First-principles data

## bare W(110), Si atom (bonded to 3 Cl and Si; one of 2 alike) of intact adsorbed Si2Cl6, coverage 0.88 per nm²
r2SCAN on r2SCAN+rVV10 geometries results
remark: at best metastable, as a reacted form is lower
Q_Bader of Si (ground state): 2.11 e
Bader charge of Si with the core hole (hole charge included): 0.98 e
adsorbate Bader electron gain in the core-hole state (overstates charge transfer): 0.99

## monoclinic HfO2(-111) fluorinated to 18.3 F atoms/nm², Si atom (bonded to H and 3 N) of intact adsorbed SiH(NMe2)3, areal coverage of 0.76 per square nanometer
r2SCAN on r2SCAN+rVV10 geometries results
remark: the surface is metastable, as it has a lower form; a bond of the surface opens
Q_Bader of Si (ground state): 2.93 e
Bader charge of Si with the core hole (hole charge included): 2.63 e
adsorbate Bader electron gain in the core-hole state (overstates charge transfer): 0.11

## cubic (zinc-blende) ZnS(110) with a 1:1 H2S:top-layer Zn ratio, one third of the H2S split to SH + H, Si atom (in SiH3; bonded to 3 H, and to S of the surface) of the adsorbed product of the step S-H* + SiH3(NiPr2) → S-SiH3* + HNiPr2, areal coverage of 0.82 per square nanometer
r2SCAN on r2SCAN+rVV10 geometries results
remark: the surface is metastable, as it has a lower form; the product may have lower forms
Q_Bader of Si (ground state): 2.59 e
Bader charge of Si with the core hole (hole charge included): 1.55 e
adsorbate Bader electron gain in the core-hole state (overstates charge transfer): 0.79

## F- and NH-terminated amorphous Si3N4 (4.3 and 4.3 per nm², respectively), surface Si atom (bonded to 4 N, and to N of the adsorbate; 1.5 Å below the adsorbate-free surface's top heavy atom) beside intact adsorbed HNMe2, areal coverage of 0.86 per square nanometer
r2SCAN on r2SCAN+rVV10 geometries results
remark: one small patch, and a learned potential made the glass; the surface is metastable, as it has a lower form
Q_Bader of Si (ground state): 3.05 e
Bader charge of Si with the core hole (hole charge included): 2.84 e

## clean monoclinic ZrO2(-111) surface, Si atom (bonded to H and 3 N, and to O of the surface) of intact adsorbed SiH(NMe2)3, areal coverage of 0.75 per square nanometer
r2SCAN on r2SCAN+rVV10 geometries results
Q_Bader of Si (ground state): 2.99 e
Bader charge of Si with the core hole (hole charge included): 2.67 e
adsorbate Bader electron gain in the core-hole state (overstates charge transfer): 0.31

## hexagonal La2O3 (P-3m1), Si–H defect pair (Si_{La}–H_{i}), charge -2, atom: Si with 3 O at 1.71 to 1.81 Å and 1 La at 3.22 Å, part of the defect
DFT (r2SCAN) results
QTAIM atomic charge of Si in the ground state: 1.77 e

## 4H-CSi, Au interstitial (Au_{i}), 4H, q = +1, Si site (4 × C at 1.89–1.90 Å)
DFT (r2SCAN) results
Q_Si (Bader, single atom at r = 3.9 Å from the defect centre): 2.75 e
mean Bader charge on 2 Si atoms at 4.7 Å from the defect centre: 2.70 e

## amorphous SiO2 between TiN(001) electrodes with 1.7 more O per nm², Si atom (bonded to 2 O at 1.63 to 1.70 Å and 2 N at 1.64 to 1.76 Å; bonded to the added N; 2.1 Å into the amorphous SiO2 from the electrode's outer plane) at N on O's site (1.9 Å into the amorphous SiO2 from the electrode's outer plane) in a stack
DFT (r2SCAN) results
remark: one small model of the interface
topological (Bader) charge of Si in the ground state: 3.25 e
number of screening electrons drawn onto the core-hole atom in states within roughly 1 eV of the Fermi energy: 0.05

## CNb (Fm-3m), Si interstitial migration
DFT (r2SCAN) results
Bader atomic charge of silicon in the transition-state configuration: 2.27 e
Si magnetic moment at the saddle point: 0 μ_B
relaxation volume ΔV_rel at the transition state: 19.6 Å^3
d_min(Si-C) at the TS: 1.75 Å
d_min(Si-Nb) at the TS: 2.16 Å

## clean p(2×2)-reconstructed Si0.5Ge0.5(100) surface with asymmetric dimers, surface Si atom (bonded to 2 Si and Ge, and to N of the adsorbate; 0.7 Å below the adsorbate-free surface's top heavy atom) beside intact adsorbed N2H4, areal coverage of 0.82 per square nanometer
r2SCAN on r2SCAN+rVV10 geometries results
remark: one random arrangement of the alloy
Q_Bader of Si (ground state): 0.31 e
Bader charge of Si with the core hole (hole charge included): -0.47 e

## unpassivated Si(111) surface in the 2×2 adatom–rest-atom structure, surface Si atom (bonded to H and 3 Si; 1.1 Å below the adsorbate-free surface's top heavy atom) beside reacted HCl (split into Cl (on Si) and H (on Si)), areal coverage of 0.65 per square nanometer
r2SCAN on r2SCAN+rVV10 geometries results
remark: the real surface's full reconstruction is left out; other products may be lower
Q_Bader of Si (ground state): 0.73 e
Bader charge of Si with the core hole (hole charge included): -0.81 e

## pristine Cu(110), Si atom (in C3H9Si; bonded to 3 C, and to 2 Cu of the surface) of the adsorbed product of the step SiMe3(NMe2) → SiMe3* + NMe2*, areal coverage of 0.93 per square nanometer
r2SCAN on r2SCAN+rVV10 geometries results
remark: the product may have lower forms
Q_Bader of Si (ground state): 2.10 e
Bader charge of Si with the core hole (hole charge included): 1.19 e
adsorbate Bader electron gain in the core-hole state (overstates charge transfer): 0.89

## hydroxylated w-ZnO(0001) with a bridging OH coverage of 5.6 nm⁻², Si atom (bonded to 3 H and Si) of intact adsorbed Si2H6, areal coverage of 0.92 per square nanometer
r2SCAN on r2SCAN+rVV10 geometries results
remark: the slab has an unscreened polarization field; at best metastable, as a reacted form is lower; a bond of the surface opens
Q_Bader of Si (ground state): 1.49 e
Bader charge of Si with the core hole (hole charge included): 0.85 e
adsorbate Bader electron gain in the core-hole state (overstates charge transfer): 0.25

## bare, unpassivated NiSi(010) (space group No. 62, Pnma setting, b shortest), surface Si atom (bonded to 4 Ni and Si, and to Pt of the adsorbate; 0.1 Å below the adsorbate-free surface's top heavy atom) beside reacted Pt(MeCp)Me3 (split into C2H6Pt (on Ni and Si), C6H7 (on Ni and Si) and CH3 (on Si)), areal coverage of 0.89 per square nanometer
r2SCAN on r2SCAN+rVV10 geometries results
remark: the thin slab distorts; the surface is metastable, as it has a lower form; other products may be lower
Q_Bader of Si (ground state): 0.71 e
Bader charge of Si with the core hole (hole charge included): -0.19 e

## pristine Pd(111), Si atom (in Cl3Si; bonded to 3 Cl, and to 3 Pd of the surface) of reacted Si2Cl6 (split into Cl3Si (on Pd), 2 × Cl (on Pd) and ClSi (on Pd)), areal coverage of 0.95 per square nanometer
r2SCAN on r2SCAN+rVV10 geometries results
remark: other products may be lower
Q_Bader of Si (ground state): 2.21 e
Bader charge of Si with the core hole (hole charge included): 1.38 e
adsorbate Bader electron gain in the core-hole state (overstates charge transfer): 1.22

## clean AlN(10-10) surface, Si atom (in H7NSi3; bonded to 3 H and N) of reacted trisilylamine (split into H7NSi3 (on N) and 2 × H (on Al)), areal coverage of 1.08 per square nanometer
r2SCAN on r2SCAN+rVV10 geometries results
remark: other products may be lower
Q_Bader of Si (ground state): 2.73 e
Bader charge of Si with the core hole (hole charge included): 2.09 e
adsorbate Bader electron gain in the core-hole state (overstates charge transfer): 0.19

## bare CoSi2(111), ending in a Si-Co-Si trilayer, surface Si atom (bonded to 3 Co and 2 Si, and to N of the adsorbate; 0.1 Å above the adsorbate-free surface's top heavy atom; one of 3 alike) beside intact adsorbed HfCp(NMe2)3, coverage 0.91 per nm²
r2SCAN on r2SCAN+rVV10 geometries results
remark: partly dissociated, with a bond stretched by over 18%
Q_Bader of Si (ground state): 0.91 e
Bader charge of Si with the core hole (hole charge included): 0.04 e

## CZr (Fm-3m), Si interstitial (Si_{i})
DFT (r2SCAN) results
Bader charge on Si: 2.38 e
atomic magnetic moment of silicon: 0 μ_B
Ω_rel: 16.7 Å^3
shortest silicon-carbon distance: 1.91 Å
shortest silicon-zirconium distance: 2.40 Å

## alpha-quartz SiO2 (P3221), Al on Si's site next to interstitial Li, charge 0
DFT (r2SCAN) results
mean Bader charge on 2 Si atoms at 3.7 Å from the defect centre: 3.22 e
Q_Si (Bader, single atom at r = 3.9 Å from the defect centre): 3.22 e
Q_Si (Bader, single atom at r = 4.0 Å from the defect centre): 3.23 e

## wurtzite GaN, Cd–Si defect pair (Cd_{Ga}–Si_{Ga}), charge 0, atom: Si with 4 N at 1.73 to 1.79 Å, part of the defect
DFT (r2SCAN) results
QTAIM atomic charge of Si in the ground state: 3.04 e